Calculations on aqueous [TiO(H3PO4)(H2O)4]²⁺ (octahedral, singlet, ligand bound by 1 phosphoryl O, protonated at phosphoryl O ×3; ligand, in any protonation state: phosphate) with B3LYP-D4/C-PCM with 12 explicit outer waters yield an average distance from titanium to the bound phosphoryl oxygen of 2.015 angstrom, an average titanium–oxo bond length of 1.639 angstrom, a mean titanium–oxygen distance for inner-sphere water ligands of 2.204 angstrom, a number of H-bonds donated by the solute to the outer waters of 10 and a hydrogen-bond number NHB (donor: outer waters, acceptor: solute) of 3.
Calculations on the aqueous [TiO(H2P2O7)(H2O)3] complex (octahedral, singlet, ligand bound by 2 phosphoryl O, protonated at phosphoryl O ×2; ligand, in any protonation state: pyrophosphate) with B3LYP-D4/C-PCM with 12 explicit outer waters yield an average distance from titanium to the bound phosphoryl oxygen of 1.985 angstrom, an average titanium–oxo bond length of 1.652 angstrom, a mean titanium–oxygen distance for inner-sphere water ligands of 2.187 angstrom, a number of H-bonds donated by the solute to the outer waters of 6 and a hydrogen-bond number NHB (donor: outer waters, acceptor: solute) of 8.